First-principles data

Task: estimate the PBEsol (partly with r2SCAN force constants) + Boltzmann transport (3- and 4-phonon and isotope scattering) result for 3C-silicon carbide (F4̄3m) (remark: only informally compared with measurements).
Answer: lattice thermal conductivity κ_L at 200 K 916 W/(m·K), lattice thermal conductivity κ_L at 300 K 483 W/(m·K), lattice thermal conductivity κ_L at 400 K 322 W/(m·K) and lattice thermal conductivity κ_L at 600 K 192 W/(m·K)
Measurements on it find a thermal conductivity of 5 W/(cm K) (3C, 298 K).